orthorhombic Na3AgS2 [Ibam] (-0.5% biaxial strain in the (001) plane) was studied in RPBE, where its calculated lowest direct bandgap equals 2.527 eV.
In experiments on unstrained ZnS (2H, P63mc), the band gap is 3.91 eV (2 K, gap at Gamma). Within HSE06@PBE, wurtzite zinc monosulfide (+1.5% uniaxial strain along [1-100]) is found to have a calculated lowest direct bandgap of 3.151 eV.
antifluorite dipotassium telluride (+0.5% biaxial strain in the (110) plane) was studied in PBE0@PBE, where its calculated lowest direct bandgap equals 3.550 eV.
ScAlN2 [R-3m] (-1% biaxial strain in the (0001) plane) was studied in LDA, where its calculated lowest direct bandgap equals 1.279 eV.
orthorhombic SrI2 (strontium diiodide) [Pnma] (-0.75% uniaxial strain along [100]) was studied in PBEsol, where its calculated lowest direct bandgap equals 3.582 eV.
Experiment gives Bi2O3 (β, tetragonal, P-421c) a band gap of 2.58 eV. trigonal Bi2O3 (bismuth sesquioxide) [P-3m1] was studied in HSE06@PBE, where its calculated lowest direct bandgap equals 2.462 eV.
Within HSE06@PBE, orthorhombic Zn7HgSe6Te2 [Amm2] is found to have a calculated lowest direct bandgap of 1.622 eV.
As measured, BaTiO3 (P4mm) has a smallest direct gap of 3.05 eV (298 K, optical absorption). tetragonal perovskite barium metatitanate was studied in LDA, where its calculated lowest direct bandgap equals 2.289 eV.
Within PW91, orthorhombic Sc3AlGaN5 [Imm2] (+0.75% biaxial strain in the (010) plane) is found to have a calculated lowest direct bandgap of 1.079 eV.
Measurements on unstrained SiC (3C, F-43m) find a smallest direct gap of 5.8 eV (X5v-X1c critical point transition, assigned with band calculation, reflectivity). Within PBEsol+D3, 6H-carborundum [P6_3mc] (+5.4% shear strain between [11-20] and [0001]) is found to have a calculated lowest direct bandgap of 2.910 eV.
triclinic SnGeSi4 [P-1] was studied in PBEsol, where its calculated lowest direct bandgap equals 0.798 eV.
tetragonal CsReS4 [I4_1/amd] was studied in PBE0@PBE, where its calculated lowest direct bandgap equals 2.695 eV.
Within rSCAN, a sheet of Zr2SnPtS8 is found to have a calculated lowest direct bandgap of 1.284 eV.
Within r2SCAN+D4, hexagonal LuZn3PAs2 [P-6m2] (+1% uniaxial strain along [0001]) is found to have a calculated lowest direct bandgap of 1.314 eV.
orthorhombic Hf2ZrSnO8 [Cmmm] (at 6 GPa) was studied in HSE06@PBE, where its calculated lowest direct bandgap equals 4.713 eV.
Within PBE0, hexagonal BaLa3Sb3S [P-6m2] is found to have a calculated lowest direct bandgap of 2.318 eV.
As measured, unstrained WO3 (P21/c) has a smallest direct gap of 3.5 eV (direct optical gap, photoelectrochemical). Within r2SCAN, cubic tungstia (-3% uniaxial strain along [110], other dimensions held) is found to have a calculated lowest direct bandgap of 2.019 eV.
When Ga0.5In0.5Sb (alloy, F-43m) is measured, the band gap is 0.34 eV. Within PBE0, trigonal GaInSb2 [P3m1] (remark: doubtful: the step to a band edge, which was taken from another method's bands, may not hold here) is found to have a calculated lowest direct bandgap of 0.776 eV.
Within HSE06@PBE, Au8O3S [P-42m] (-1.6% biaxial strain in the (001) plane) is found to have a calculated lowest direct bandgap of 1.375 eV.
Within r2SCAN, InGa2AlSb4 [Pmm2] is found to have a calculated lowest direct bandgap of 0.545 eV.
Within HSE06, ZnCdTe2 [R3m] is found to have a calculated lowest direct bandgap of 1.498 eV.
SrCaF4 [R-3m] (+3% biaxial strain in the (0001) plane) was studied in B3LYP, where its calculated lowest direct bandgap equals 9.366 eV.
Within HSE06@PBE, cubic Sr2ZrPbO6 [Fm-3m] is found to have a calculated lowest direct bandgap of 4.576 eV.
An isolated sheet of Ge4Te3S (+1.6% biaxial strain in its plane) was studied in PBE0@PBE, where its calculated lowest direct bandgap equals 2.160 eV.
Within r2SCAN+D3(BJ)-ATM, trigonal SnSi5C6 [P3m1] (-1.5% uniaxial strain along [0001]) is found to have a calculated lowest direct bandgap of 2.771 eV.
Within r2SCAN, orthorhombic Cs2Pb2Cl5Br [Cmmm] (+4.5% shear strain between [010] and [100]) is found to have a calculated lowest direct bandgap of 2.270 eV.
orthorhombic Cd2Zn6SeS5Te2 [Cmm2] (+2% biaxial strain in the (001) plane) was studied in PBE+D3, where its calculated lowest direct bandgap equals 1.092 eV.
Within HSE06@PBE, an isolated sheet of HfZrSe4 is found to have a calculated lowest direct bandgap of 1.237 eV.
When LiI (Fm-3m) is measured, the band gap is 5.9 eV. NaCl-type lithium iodide was studied in HSE06@PBE, where its calculated lowest direct bandgap equals 5.244 eV.
An isolated sheet of Ga2TeSe was studied in revPBE, where its calculated lowest direct bandgap equals 1.361 eV.
orthorhombic Pb4Zr2Sb2O13 [Imm2] (at 6 GPa) was studied in PBEsol, where its calculated lowest direct bandgap equals 2.170 eV.
As measured, unstrained HfO2 (phase not stated) has a smallest direct gap of 5.9 eV. tetragonal hafnium(IV) oxide (+1.5% shear strain between [001] and [100]) was studied in GW (G0W0 from PBE), where its calculated lowest direct bandgap equals 6.428 eV.